According to scalar-relativistic MP2, an isolated O⁰–Ir⁰ atom pair (vs. Ecm, classical scattering on the repulsive part of V(r), lowest state found) (remark: not checked against measurements) has a momentum-transport cross section for collisions at 100 eV of 2.75 Å², a momentum-transport cross section for collisions at 300 eV of 1.75 Å², a momentum-transport cross section for collisions at 1000 eV of 0.943 Å² and a momentum-transport cross section for collisions at 3000 eV of 0.460 Å². According to r²SCAN+rVV10, a single Ru adatom on Zr-substituted Cu(100) (Zr in 1/4 of the top layer) (remark: a lower site may have been missed; the added element's arrangement is assumed) has a shortest distance to an Zr atom at the transition state of the lowest-barrier hop of 2.28 Å, a hTS of the easiest hop (zero at the clean surface's outermost atom) of 1.42 Å, a net Bader charge at the saddle point of the lowest-energy hopping path of -0.70 e and an abs(μ_spin) on the adatom (Hirshfeld, easiest-hop saddle) of 0.83 μ_B. According to PBEsol ΔSCF on r²SCAN+rVV10 geometries, an O atom (in ClH2OSi; bonded to H and Si; accepting an H bond from O, donating an H bond to O) of the adsorbed product of the step O-SiHCl2* + H2O → O-SiHCl(OH)* + HCl (earlier: SiHCl3 binds at O-H and loses Cl as HCl) on α-cristobalite SiO2(101) surface with 4.9 single silanol groups per nm² (0.61 nm⁻² coverage) (remark: not checked against measurements; the product may have lower forms) has a XPS chemical shift of O 1s vs. O bonded to 2 H in H2O(g) of -1.46 eV. At the r²SCAN with half a core hole level, an O atom (neighbours Zn at 1.98 Å (which has 5 O), Zn at 2.05 Å (4 O), In at 2.08 Å (6 O), In at 2.11 Å (5 O)) in a-In-Zn-O (cation ratio In:Zn = 1:1) (defect-free, melt-quenched sample 2, broadened by 1 eV, energy scale aligned to the experimental peak of ZnO) (remark: not checked against measurements; a learned potential made the glass) shows an absolute height of the 1st of 3 peaks in the oxygen K-edge absorption spectrum of 0.76 Mb, a peak absorption cross section at the oxygen K edge (2nd peak out of 3) of 0.72 Mb and an O K-edge XANES peak cross-section (peak 3 of 3) of 1.28 Mb.